B3LYP-D4/C-PCM with no outer waters predicts that aqueous [Ni(OH)2(H2O)4] (octahedral, triplet) has a length of the shortest Ni–OH bond of 1.985 Å, a maximum Ni–O bond length to a hydroxide ligand of 2.024 Å, a min. Ni–water bond length of 2.140 Å and a maximum Ni–O(water) bond length of 2.231 Å.